First-principles data

formula  symmetry  case  theory  result
AgIr  P4/nmm  2 + 2 superlattice  DFT-PBE  density of states within about 0.4 eV of the Fermi level 0.689 states/eV per atom; shear modulus (Hill average) 73.18 GPa; Young's modulus (Hill average) 191.2 GPa; Drude plasma energy (mean over directions) 4.820 eV; Drude plasma energy (in the basal plane) 5.237 eV; Drude plasma energy (along c) 3.853 eV
orthorhombic ordered ScTa0.5Nb0.5O4  Pmmm, #47  periodic 1/1 multilayer  DFT-PBE  hole mass (harmonic mean over directions) 2.209 m_e
monoclinic TiSiN2O  Cc, #9  -  SevenNet-l3i5 (machine-learned potential)  formation energy -1.7 eV per atom
InSe  -  sheet, two layers, parallel, Se over Se  DFT (LDA)  electron affinity 4.6 eV
cobalt iodide  -  two-dimensional crystal, double layer, interlayer rotation 180°, I–I eclipsed across the interface  DFT (LDA)  theoretical band gap 0.0 eV
tungsten diselenide  -  two-dimensional crystal  r2SCAN+rVV10  ionization energy 5.3 eV
tetragonal ordered Hf0.5Zr0.25Ti0.25O2  P-4m2, #115  periodic 1/1 multilayer  DFT-PBEsol  electron effective mass 1.25 electron masses
monoclinic TaNbTiCN2  Pm, #6  periodic 1/1 multilayer  DFT (r2SCAN)  formation energy -1.1 eV per atom